DFT results

Q: What does r2SCAN shifted to the HSE06 gap give for WMnZn2N4 (I-42m)?
A: The refractive index at long wavelengths is 2.57, the electronic permittivity is 6.63, the refractive index at 589 nm is 2.74, the birefringence at long wavelengths is 0.088, the birefringence at 589 nm is 0.113 and the onset of direct absorption at 1 per μm is 2.86 eV.

Task: estimate the r2SCAN result for IrCrAgO6 (P-31c).
Answer: mean Bader basin volume (Ag) 15.1 Å³, mean Bader basin volume (Cr) 6.6 Å³, mean Bader basin volume (Ir) 10.8 Å³ and mean Bader basin volume (O) 11.6 Å³

Q: What does r2SCAN give for Sn3Rh4YLa2 (P-4m2)?
A: The permittivity at 633 nm (ε1) is 5.9 and the permittivity at 633 nm (ε2) is 17.

Task: estimate the r2SCAN result for Zn2Au4CuSc (R-3m).
Answer: mean Bader basin volume (Sc) 10.2 Å³, mean Bader basin volume (Cu) 11.3 Å³, mean Bader basin volume (Au) 21.0 Å³ and mean Bader basin volume (Zn) 12.2 Å³

Task: estimate the r2SCAN+U result for MoTiZrO6 (Pc).
Answer: field gradient Vzz (Zr) 6.93 ×10²¹ V/m², field gradient's asymmetry (Zr) 0.28, quadrupole coupling size (Zr) 29.5 MHz, highest NQR line (Zr) 8.71 MHz, field gradient Vzz (Ti) 2.33 ×10²¹ V/m² and field gradient's asymmetry (Ti) 0.46

Task: estimate the r2SCAN result for LaYIr2P2O2 (P4mm).
Answer: colour CIELAB (L*) 64, colour CIELAB (a*) -2, colour CIELAB (b*) -7 and colour CIELAB (C*) 8

Q: What does GW (G0W0@r2SCAN) give for ordered SiTe1.5S0.5 (Cm)?
A: The theoretical least direct gap is 2.03 eV, the quasiparticle weight at valence top is 0.76, the quasiparticle weight at conduction bottom is 0.78, the theoretical band gap with spin-orbit coupling is 1.93 eV and the theoretical least direct gap with spin-orbit coupling is 2.05 eV.

Task: estimate the r2SCAN result for RaPa4O10 (I4/mmm).
Answer: states at Fermi level with spin-orbit coupling 0.51 per eV per atom